DFT results

formula; space group; theory; result
La3Ti4O12; Amm2; PBE; volume per atom 12.6 Å³ per atom
ordered La₂BeSb₂.₅As₁.₅; Pmm2, #25; r2SCAN+rVV10; formation energy -0.98 eV per atom